Computed values

| Formula | Symmetry | Case | Functional | Remark | Result | experiment |
|---|---|---|---|---|---|---|
| cubic perovskite potassium manganese trifluoride | No. 221 | - | DFT-PBE | - | calculated widest gap near the Fermi level 2.695 eV; calculated gap between filled and empty levels 2.695 eV | - |
| Fe2O3 (iron(III) oxide) | No. 167 | - | DFT-PBEsol | doubtful: the average over energy may be far from the value at the Fermi level itself, and can even change the other way | density of states within about 0.2 eV of the Fermi level 0.777 states/eV per atom | - |
| Fe4Pt4NiPd3 | No. 1 | - | EAM (force field) | - | shear modulus (Hill average) 59.93 GPa; Young's modulus (Hill average) 164.2 GPa; highest zone-centre vibration of the computed cell 245.6 cm⁻¹; energy of mixing from FePtNi and FePtPd in the Cm structure 21.50 meV/atom; Poisson's ratio (Hill average) 0.370; longitudinal speed of sound in a polycrystal 4.489 km/s | - |
| Fe7WNi2 | No. 38 | - | PET-OMat-S (machine-learned potential) | - | energy of formation 0.0 eV/atom | - |
| hcp iron | No. 194 | (0001) facet, 5.8-Å-thick slab | DFT-PBEsol | doubtful | work function 5.3 eV | Fe (bcc, Im-3m): work function 4.6 eV |
| CuI (copper iodide) | No. 156 | - | DFT-HSE06 | - | calculated smallest direct gap 2.938 eV | CuI (F-43m): band gap 3.0 eV (approximate) |
| wurtzite AlP | P63mc | (10-10) surface, 13.3 Å film | PBE+D3(BJ) | - | electron affinity 3.8 eV | - |
| YB6 (yttrium hexaboride) | No. 221 | neutral N_{i} defect, 28 atoms/cell | revTPSS | - | density of states within about 0.4 eV of the Fermi level 0.150 states/eV per atom | - |
| CoWP | No. 62 | (001) facet, 10.0-Å-thick slab | PET-OMat-S (machine-learned potential) | - | surface energy 2.3 J/m2 | - |
| SnGe3Se2Te2 | No. 160 | neutral Vac_{Se} defect (next to 3 Ge and 3 Sn), 32 atoms/cell | B3LYP | - | calculated gap between filled and empty levels 0.564 eV | - |
| Ag2O | - | (111) film, about 11 Å thick | DFT-PBE | - | calculated smallest direct gap 0.411 eV | - |
| Fe3Pd | No. 65 | (010) facet, 8.4-Å-thick slab | PET-OMat-S (machine-learned potential) | - | surface energy 1.8 J/m2 | - |
| La2GeBr2 | No. 166 | isolated sheet, 1 monolayer | r²SCAN+D3(BJ) | - | cleavage energy 0.2 J/m2 | - |
| gallium-I | - | (001) facet, 11.2-Å-thick slab | DFT-PBEsol | - | density of states within about 0.2 eV of the Fermi level 0.265 states/eV per atom | - |
| RhCo | No. 12 | - | DFT-PBEsol | - | shortest distance between two atoms 2.504 Å | - |
| hexagonal copper monosulfide | - | - | PBEsol+D3(BJ) | - | density of states within about 0.4 eV of the Fermi level 0.308 states/eV per atom | - |